Calculated properties

## LiRhAl2 (Fm-3m)
r2SCAN results
real permittivity ε′ at 633 nm: -6.7
ε_2 at 633 nm: 3.2

## PRbSe3Te (C2/m)
r2SCAN+rVV10 results
real permittivity ε′ at 633 nm: 7.6
ε_2 at 633 nm: 1.1

## Al2Mo3V3 (R32)
r2SCAN results
real permittivity ε′ at 633 nm: 4.3
ε_2 at 633 nm: 32

## Al2RuZr6 (P-62m)
r2SCAN results
real permittivity ε′ at 633 nm: 3.8
ε_2 at 633 nm: 20

## As2Ni2PaTh (P-3m1)
r2SCAN results
real permittivity ε′ at 633 nm: 9.3
ε_2 at 633 nm: 18

## Ga2IrPt (P4/mmm)
r2SCAN results
real permittivity ε′ at 633 nm: -2.7
ε_2 at 633 nm: 15

## Yb (P6_3/mmc)
r2SCAN results
real permittivity ε′ at 633 nm: -3.9
ε_2 at 633 nm: 18

## GaIn6Mg2 (C2/m)
r2SCAN results
real permittivity ε′ at 633 nm: -44
ε_2 at 633 nm: 18

## CoFe8 (I4/mmm)
r2SCAN results
real permittivity ε′ at 633 nm: -0.93
ε_2 at 633 nm: 19

## AlLa2Pd3Si4 (P-4m2)
r2SCAN results
real permittivity ε′ at 633 nm: 2.5
ε_2 at 633 nm: 15

## Co3FeY2 (P6_3/mmc)
r2SCAN results
real permittivity ε′ at 633 nm: -4.0
ε_2 at 633 nm: 23

## GaSc6Sn2 (P-62m)
r2SCAN results
real permittivity ε′ at 633 nm: 1.0
ε_2 at 633 nm: 22